Calculated properties

* Y3Co4Ge4 (space group Immm): r²SCAN average Bader volume of Y 14.8 Å^3, average Bader volume of Co 14.7 Å^3, average Bader volume of Ge 21.2 Å^3
* orthorhombic Ag2NiF5 (space group Pbam): r2SCAN+U average Bader volume of Ag 15.1 Å^3, average Bader volume of Ni 8.8 Å^3, average Bader volume of F 11.5 Å^3
* rhombohedral HfZr3V8 (space group R3m): r²SCAN average Bader volume of Hf 17.2 Å^3, average Bader volume of Zr 16.6 Å^3, average Bader volume of V 17.1 Å^3
* rhombohedral Pb4Y3BiO14 (space group R-3m): r²SCAN average Bader volume of Pb 14.2 Å^3, average Bader volume of Y 12.9 Å^3, average Bader volume of Bi 17.5 Å^3, average Bader volume of O 14.0 Å^3